Within PBEsol, CsRbKCrF6 (space group F-43m) is found to have an E_f of -2.8 eV per atom.